Computed values

rhombohedral Al2CTe(11-20) surface (#160), 7.3-Å-thick slab | DFT-PBEsol | specific surface energy 0.6 J/m^2
MnP-type palladium monosilicide (#62) | DFT-PBEsol | electronic density of states near the Fermi level (within about 0.2 eV) 0.276 states/eV per atom
tetragonal Co2ZrSi2(100) surface (#139), 7.4-Å-thick slab | DFT-PBEsol | specific surface energy 2.9 J/m^2
hexagonal BaFe2Al9 (#191), Ga(Fe), on 1 of 4 sublattice sites | DFT (r2SCAN) (remark: doubtful: it includes the strain energy of another functional's geometry) | ΔE_sub 1.1 eV
orthorhombic MgZn4S4O (#44) | DFT (r2SCAN) | E_form -1.3 eV atom⁻¹
monoclinic MgCd4ZnSe3S3 (#6) | MACE-MPA-0 (machine-learned potential) | bulk modulus B0 47 GPa
TaNb3N4 (C2) | DFT (r2SCAN) | ρ 9.860 g/cc | average nearest-neighbor distance 2.216 Å | a-axis lattice constant 4.108 Å | b lattice parameter 10.29 Å | cell parameter along the c axis 4.108 Å | angle β between the conventional lattice vectors a and c 90.04 degrees
rhombohedral TiTaCN (#160), neutral V(Ti), 28-atom supercell, elemental reference states | DFT (r2SCAN) | ΔEf 3.8 eV
Al5P2As3 (R3m), neutral Al-on-P antisite (site 2 of 2), 70-atom cell, from the pure elements | DFT-PBE | ΔEf 4.1 eV
trigonal Sc2InN3 (#164), +3% biaxial epitaxial strain on (0001), i.e. {111} referred to the cubic parent cell | hybrid DFT (HSE06) | calculated width of the largest electronic gap close to EF 2.191 eV | calculated energy separation between the highest filled and lowest empty states 2.191 eV
cubic Fe7Co (#229), neutral V(Fe) (next to 8 Fe), 32-atom simulation cell | DFT-PBEsol | electronic density of states near the Fermi level (within about 0.4 eV) 0.884 states/eV per atom | spin polarization around the Fermi energy 12.32 % | M_tot per cell 68.91 μ_B | largest on-site spin moment 2.467 μ_B
WVS4 (C2/m) | PBE+D3(BJ) | a-axis lattice constant 24.21 Å | b lattice parameter 3.150 Å | cell parameter along the c axis 5.459 Å | ρ 5.944 g/cc | average nearest-neighbor distance 2.359 Å | angle β between the conventional lattice vectors a and c 103.0 degrees